V_{Hf} in hafnium oxide (space group Pca2_1) (defect charge -1, electron spin 1/2, point symmetry ~C1) was studied in PBEsol on HSE06 geometries (remark: the state is in doubt; the electron may be partly the host's own), where its sum of Hf atomic spin populations equals 0.01 electrons and its sum of O atomic spin populations equals 0.99 electrons. Within r2SCAN on r2SCAN+rVV10 geometries, Si in place of Hf at the head-to-tail 90° domain wall on (011) in polar orthorhombic (Pca21) HfO2 (a twin that exchanges b and c, by the operation (a,c,b), charge 0, defect at (0.5, 0.5, 0) of the non-polar parent's cell, one defect per 74 Å² of wall, wall moving with oxygen staying in its cation tetrahedron) (remark: not checked against measurements) is found to have a DW migration barrier, defect-free, same wall area of 0.064 eV. Within DFT-LDA, the polar Pca2₁ phase of HfO2 with 6.25 cat.% Sc and compensating vacancies on 1.56% of O sites (stress-free, Hf30Sc2O63 SQS supercell, one configuration) (remark: not checked against measurements) is found to have a lattice constant a of 5.174 Å, a unit-cell edge b of 4.977 Å and a unit-cell dimension along the c axis of 5.009 Å. Within rev-vdW-DF2, the band of the antisymmetric deformation of CH3 bonded to Si (mixed with the antisymmetric deformation of CH3 bonded to Ru and Si; 2 modes per cell) at the reacting site before the step Cl* + SiMe3* → SiMe3Cl (earlier: SiMe3Cl dissociates at its bond to Cl) on bare Ru(0001) (1.0 nm² cell) (remark: not checked against measurements) is found to have an infrared intensity I_⊥ (per cell, field perpendicular to the surface plane) of 1.0 km/mol. Within r²SCAN, B migration by the vacancy mechanism in 4H-SiC (space group P63mc) (path: the lowest for long-range travel within one plane, on C's site, paired with a vacancy of C, charge +1) (remark: a rival form or path lies close; not checked against measurements) is found to have a diffusion barrier at -1.5% volume change under isotropic (hydrostatic) strain of 5.420 eV, a diffusion barrier at +1.5% volume change under isotropic (hydrostatic) strain of 5.311 eV, a migration energy at -2% biaxial strain in the (001) plane of 5.522 eV, a migration energy at +2% biaxial strain in the (001) plane of 5.199 eV, a diffusion barrier for the most favourable orientation under uniaxial [100] loading, strain -1% of 5.242 eV and a diffusion barrier for the most favourable orientation under uniaxial [100] loading, strain +1% of 5.197 eV. Within TASK on r2SCAN geometries, the extrinsic stacking fault on (0001) in GaN (space group P63mc) (repeated every 54 Å) (remark: not checked against measurements) is found to have a calculated bandgap narrowing of 0.151 eV, a ΔE_VBM (E_VBM minus that of the perfect crystal) of 0.077 eV and a CBM shift relative to the perfect crystal of -0.074 eV. Within r2SCAN+rVV10 on rescaled rev-vdW-DF2 geometries, substitutional As at the Co site 0.2 Å below the Al/Co-terminated CoAl(110) surface (arsenic relaxes away from the ideal site) (remark: the same calculation in rev-vdW-DF2 missed its lab check on pure metals; the slab may have a lower magnetic state) is found to have a substitutional formation energy E_f (μ_As from gaseous AsH3 minus 3/2 H2, μ_Co from ferromagnetic solid Co) of -0.99 eV and a solute segregation energy (zero at the corresponding site 4.1 Å deep, negative where this site is more stable) of -3.65 eV. the reaction NbCl5* + SiI3* → NbCl4* + SiClI3* on the Si-terminated NbSi2(10-12) surface was studied in r2SCAN+rVV10//rev-vdW-DF2 (remark: this method puts whole depositions too far uphill), where its ΔE_rxn (species adsorbed separately) equals 0.69 eV. the Si-Br cleavage reaction between the HF2⁻ anion and halogen-etched silicon in aqueous media (cluster model: SiH(SiH3)2-Br) (with 3 extra explicit water molecules and 1 M etchant, via an associative route) was studied in ωB97M-V/SMD//B3LYP-D4 (remark: this method missed its lab check), where its electronic energy of the reactant complex relative to the isolated reactants equals -34.0 kJ mol⁻¹, its electronic energy of TS1 (Si–F bond formation and H transfer) relative to the separated reactants equals -36.3 kJ mol⁻¹, its ΔE_elec of the intermediate (adduct) vs. separated reactants equals -78.4 kJ mol⁻¹, its ΔE(TS2, Si–Br cleavage) relative to separated reactants equals 6.7 kJ mol⁻¹ and its ΔE_el(separated reactants → product complex) equals -98.2 kJ mol⁻¹. the Σ73 (830)[001] symmetric tilt grain boundary in fcc Rh was studied in r²SCAN (remark: not checked against measurements), where its W_sep (to plain, relaxed crystal faces) equals 4.00 J/m2 and its bulk cleavage energy on the grain boundary planes equals 5.60 J/m2. N migration by the interstitial mechanism in V (space group Im-3m) was studied in PBEsol on rescaled r2SCAN geometries (remark: the same calculation in r2SCAN missed its lab check on diffusivities; run without spin, though r2SCAN would give the crystal moments), where its migration barrier for 3D diffusion without ZPE correction equals 1.53 eV and its activation energy for three-dimensional migration including r2SCAN zero-point energy equals 1.49 eV. Within a collision-limit estimate on r2SCAN-D4//PBE0-D3(BJ) with Lindemann falloff, the gas-phase reaction MoO2Br2 → MoO2Br + Br (remark: not checked against measurements) is found to have a decadic logarithm of the maximum rate coefficient in s⁻¹ at 300 °C in 100 Pa of N2 of -17.5.